Calculated properties

formula & case & theory & remark & shortest bond length Pt-Pt [Å] & longest bond length Pt-Pt [Å] & bond length Pt-Cl (to the adsorbate) [Å] \\
\hline
bare Pt(111) & surface Pt atom (bonded to 9 Pt, and to Cl of the adsorbate; level with the adsorbate-free surface's top heavy atom; one of 3 alike) beside reacted SiMe3Cl (split into C3H9Si (on Pt) and Cl (on Pt)), coverage 0.94 per nm² & r²SCAN+rVV10 & other products may be lower & 2.68 & 2.99 & 2.47 \\